Calculated properties

compound, method, result
hexagonal La(0001)/LaSeF(0001) interface, r2SCAN+rVV10, shortest interfacial contact distance 2.78 Å; interfacial dipole -1.11 eV
RuO2(110)/CdZnTe2(001) [zincblende (100)] interface, r2SCAN+rVV10, shortest interfacial contact distance 1.90 Å; interfacial dipole 1.47 eV
Pm-3n W(110) on Imma SiB3(010), r2SCAN+rVV10, shortest interfacial contact distance 2.14 Å; interfacial dipole -0.627 eV
NdS(100)/c-BN(100) interface, r2SCAN+rVV10, shortest interfacial contact distance 2.29 Å; interfacial dipole -4.39 eV
Pnma PdSi(101) on R3m BaTiO3(11-20), r2SCAN+rVV10, shortest interfacial contact distance 1.67 Å; interfacial dipole 1.26 eV
Fm-3m Pt(111) on C2/m SrBi2O4(100), r2SCAN+rVV10, shortest interfacial contact distance 2.11 Å; interfacial dipole 2.27 eV
Ge(100)/InAs(100) interface, r2SCAN+rVV10, shortest interfacial contact distance 2.44 Å; interfacial dipole -0.675 eV
Ti5Si3(10-11)/Ca3BN3(100) interface, r2SCAN+rVV10, shortest interfacial contact distance 1.86 Å; interfacial dipole 2.68 eV
TaSe3(001)/BiInO3(010) interface, r2SCAN+rVV10, shortest interfacial contact distance 1.89 Å; interfacial dipole 1.59 eV
NiSi(011)/Ag3PS4(110) interface, r2SCAN+rVV10, shortest interfacial contact distance 2.21 Å; interfacial dipole 0.100 eV
"MgPd(110)/SrSiO3(100) interface, lattice match 3", r2SCAN+rVV10, shortest interfacial contact distance 2.00 Å; interfacial dipole 1.92 eV
AlTi4N3(0001)/NdAlO3(10-11) interface, r2SCAN+rVV10, shortest interfacial contact distance 2.00 Å; interfacial dipole 1.56 eV
Pm-3m LaMg(100) on I4/mmm Ba4As2O(001), r2SCAN+rVV10, shortest interfacial contact distance 3.02 Å; interfacial dipole 0.747 eV
Pt2Si3(0001)/CuScO2(10-10) interface, r2SCAN+rVV10, shortest interfacial contact distance 1.68 Å; interfacial dipole 0.891 eV
"Au(110)/TlAsS2(10-1) interface, lattice match 3", r2SCAN+rVV10, shortest interfacial contact distance 2.38 Å; interfacial dipole 0.971 eV
ZnSe(110)/Sc4C3(110) interface, r2SCAN+rVV10, shortest interfacial contact distance 1.97 Å
P-421c Pd4S(110) on F-43m CdTe(110), r2SCAN+rVV10, shortest interfacial contact distance 2.54 Å; interfacial dipole 0.313 eV
"AuSn(10-10)/SiSe2(010) interface, lattice match 4", r2SCAN+rVV10, shortest interfacial contact distance 3.45 Å; interfacial dipole 0.0591 eV
Au(111)/SiC(110) [F-43m] interface, r2SCAN+rVV10, shortest interfacial contact distance 2.18 Å; interfacial dipole 0.222 eV
bcc W(110)/Ag2BaSnS4(010) interface, r2SCAN+rVV10, shortest interfacial contact distance 2.41 Å; interfacial dipole -0.0268 eV
Pm-3m ScPd3(110) on Ia-3 Gd2O3(110), r2SCAN+rVV10, shortest interfacial contact distance 2.01 Å; interfacial dipole 2.21 eV
MoC(10-10)/SnF3(100) interface, r2SCAN+rVV10, shortest interfacial contact distance 2.38 Å; interfacial dipole -0.366 eV
Fm-3m Cu(100) on P-62m SrP(10-10), r2SCAN+rVV10, shortest interfacial contact distance 2.31 Å; interfacial dipole 2.24 eV
CuS(0001)/W5Si3(110) interface, r2SCAN+rVV10, shortest interfacial contact distance 2.35 Å
ThN(100)/ZnSe(100) interface, r2SCAN+rVV10, shortest interfacial contact distance 2.89 Å; interfacial dipole -1.36 eV
Ti3AlN(100)/cubic GeTe(100) interface, r2SCAN+rVV10, shortest interfacial contact distance 2.83 Å; interfacial dipole -0.314 eV
P4/nmm ZrSiSe(001) on P42/nmc ZrO2(001), r2SCAN+rVV10, shortest interfacial contact distance 2.37 Å; interfacial dipole 0.400 eV
Au(111)/CeO2(111) interface, r2SCAN+rVV10, shortest interfacial contact distance 2.43 Å; interfacial dipole 0.715 eV
Au(100)/La2O2S(0001) interface, r2SCAN+rVV10, shortest interfacial contact distance 2.32 Å; interfacial dipole 1.39 eV
Ti3Al(0001)/Bi2Te2Se(0001) interface, r2SCAN+rVV10, shortest interfacial contact distance 2.67 Å; interfacial dipole 0.0366 eV
Fm-3m ZrC(100) on P4/nmm AgLaOS(001), r2SCAN+rVV10, shortest interfacial contact distance 2.19 Å; interfacial dipole -0.526 eV
P6/mmm NdGa2(0001) on P63mc CdSe(10-10), r2SCAN+rVV10, shortest interfacial contact distance 2.96 Å; interfacial dipole -0.793 eV